Calculated properties

Q: What does PBEsol give for Mg₃TeSe₂ (Immm) (+1% (010) biaxial strain)?
A: The calculated smallest direct gap is 0.774 eV.

Q: What does B3LYP give for BiAs₃Se₆ (P2₁/m) (-0.75% (001) biaxial strain)?
A: The calculated smallest direct gap is 1.787 eV.